- Si-doped AlP (F-43m, 6.25% of Al sites substituted, 1.5×10²¹ cm⁻³), periodic array of neutral dopants, at the undoped r2SCAN lattice, no spin-orbit coupling: HSE06 on r2SCAN geometries (remark: not checked against measurements) E_F − E_C (undoped host with the same number of electrons in jellium) 0.548 eV
- ZnO:Bi (P6₃mc) with [Bi] = 5.9×10²⁰ cm⁻³ (1.39% of Zn sites), periodic array of neutral dopants, at the undoped r2SCAN lattice, no spin-orbit coupling: TASK on r2SCAN geometries (remark: not checked against measurements) rigid-band Fermi level above the CBM of the pristine host at the same electron density 0.789 eV, density of states at the Fermi energy for a rigid-band model of the pristine host with equal electron density 1.4e+21 per eV per cm³